Calculated properties

Crystal	System	Functional	Remark	Saddle-point energy (isolated molecule + pristine glass taken as zero) [eV]	Activation barrier ΔE‡ referenced to the molecule's most stable precursor state at the bond [eV]
hydrogenated amorphous silicon carbide (SiC:H) with 42% H (modelled as Si40C44H60)	reaction Si-CH3 + H2O → Si-OH + CH4 of one molecule with one Si-CH3 bond, at one 1.88 Å bond picked for a low transition state, with the attacked Si bonded to 2 C and 2 Si, and the leaving C to 3 H and 1 Si at angles of 108°, 109° and 114° to the bond	r2SCAN on r2SCAN+rVV10 geometries	barely checked against measurements; the glass is a bond-switching model; probably about 0.2 eV too low, to judge by coupled cluster on molecules	1.77	1.77